Computed values

- BaBiIMg (P-3m1, No. 164): optB88-vdW heat of formation -1.12 eV atom⁻¹
- Mo3O14P4 (P-1, No. 2): r²SCAN+U heat of formation -2.27 eV atom⁻¹